Calculated properties

orthorhombic As5Ca3Cu6 in Pmmn, No. 59 by DFT (r2SCAN) → plasma frequency 2.97 eV, root-mean-square Fermi velocity 4.60 ×10⁵ m/s, ρ0λ product 27.7 ×10⁻¹⁶ Ω m², lowest plasma frequency ωp 1.83 eV, highest plasma frequency ωp in any direction 3.70 eV, best-axis ρλ 17.7 ×10⁻¹⁶ Ω m²